First-principles data

formula & space group & theory & result \\
\hline
orthorhombic Ni₄PtCu & Cmmm, No. 65 & r²SCAN + spin-orbit coupling & MAE density 0.52 MJ/m³; magneto-crystalline anisotropy energy E_MCA 0.056 meV per magnetic atom; anisotropy field 2.5 T; magnetic hardness parameter 1.54; theoretical maximum energy product 55 kJ/m³; spin part of the magnetisation 0.52 T \\
rhombohedral Sr₂Cu₁₅Ga₂ & R3̄m, No. 166 & r²SCAN & volume 14.4 Å³ per atom \\